DFT results

r2SCAN meta-GGA predicts that one titanium and one zirconium atom with their lattice sites swapped in Ba8 O24 Ti7 Zr1 (I4mm) (charge: 0) has a formation energy of a close antisite pair of 0.00 eV. r2SCAN meta-GGA gives one niobium and one yttrium atom with their lattice sites swapped in double perovskite strontium yttrium niobate (charge: 0) a formation energy of a close antisite pair of 1.52 eV. r2SCAN+rVV10 gives Cd and Te on each other's sites in zinc-blende CdTe (F-43m) (charge: 0) a formation energy of a close antisite pair of 4.88 eV. r2SCAN meta-GGA predicts that one copper and one tin atom with their lattice sites swapped in ε-Cu$_3$Sn (Pmmn) (charge: 0) has a formation energy of a close antisite pair of 1.11 eV. r2SCAN+U gives one iridium and one manganese atom with their lattice sites swapped in Ir1 Mn1 O6 Sr1 (P312) (charge: 0) a formation energy of a close antisite pair of 0.43 eV. r2SCAN meta-GGA gives one magnesium and one tin atom with their lattice sites swapped in Mg6 O8 Sn1 (Fm$\bar{3}$m) (charge: 0) a formation energy of a close antisite pair of 1.22 eV. r2SCAN meta-GGA gives one germanium and one rhodium atom with their lattice sites swapped in Er4 Ge6 Rh7 (Im$\bar{3}$m) (charge: 0) a formation energy of a close antisite pair of 2.30 eV. r2SCAN meta-GGA gives one cobalt and one nickel atom with their lattice sites swapped in Co1 Ni3 Si4 (P2$_1$/m) (charge: 0) a formation energy of a close antisite pair of -0.03 eV.